Simulation summary

With r2SCAN+rVV10, we obtain for a free-standing α-PbO$_{2}$-type (Pbcn) SnO$_{2}$(001) slab with 6 cation layers (hkl for a 4.7 × 5.7 × 5.2 Å cell, 2×1 in-plane cell, +3 HF per face per 54 Å²) (remark: not checked against measurements) an in-plane surface stress τ in the direction of the 9.45 Å cell vector (positive in tension) of 0.76 N/m, a surface stress perpendicular to the 9.45 Å cell edge (tensile positive) of 0.49 N/m and a magnitude of the surface shear stress along the 9.45 Å cell edge of 0.00 N/m.